Calculated properties

- AgMgGaTe3 (Cm): r²SCAN shear elastic modulus 15 GPa, modulus of elasticity in tension 40 GPa
- NaLaPb2 (P4/mmm), (211)-oriented surface: DFT-LDA workfunction 3.3 eV
- KInTe2 (I4/mcm), (100)-oriented surface: r2SCAN+rVV10 E_surf 0.3 J/m²
- Bi4SnTe7 (P-3m1): vdW-DF3-opt2 volume per atom 34 Å³/atom